Within HISS, V_O + S near the interface of a-HfO2 on a-SiO2 (distance from interface 1 into the amorphous HfO2: 0.3 Å) (remark: one site in one model; a metastable level in HSE06; includes a wider rearrangement of the stack; the same calculation in HSE06 missed its lab check) is found to have a trap energy ET − EV for the +2/+1 transition, with respect to the a-HfO2 valence band of 2.86 eV.
V_O + H near the interface of a-HfO2 on a-Al2O3 (distance from interface 1 into the amorphous Al2O3: 0.9 Å) was studied in r2SCAN meta-GGA (remark: one site in one model; a metastable level in HSE06; the glass itself may hold the carrier; the passivant doesn't stay bonded at the defect; includes a wider rearrangement of the stack; its depth differs with its charge; the same calculation in HSE06 missed its lab check), where its trap energy ET − EV for the +2/+1 transition, with respect to the a-HfO2 valence band equals 0.18 eV.